Simulation summary

Within r2SCAN+U, CsTaW6SbO24(NO2) in R3 is found to have an enthalpy of formation of -2.05 eV/atom.

PdPt2Al6 in P-3m1 was studied in GGA-PBEsol, where its enthalpy of formation equals -0.78 eV/atom.